Computed values

Formula & Symmetry & System & Functional & Remark & Static dielectric constant \\
\hline
MgZnO2 & P4/mmm & +3% uniaxial strain along [110] & DFT-PBEsol & - & 20.1 \\
LiSbS2 & P-3m1 & - & DFT-PBEsol & doubtful & 63.3 \\
LiSi2N3 & Cmc21 & +3.38% shear strain between [100] and [001] & DFT (LDA) & - & 8.6 \\
ZrSiC2 & R3m & +3.6% biaxial strain in the (0001) plane, other dimensions held & DFT-PBEsol & doubtful & 20.2 \\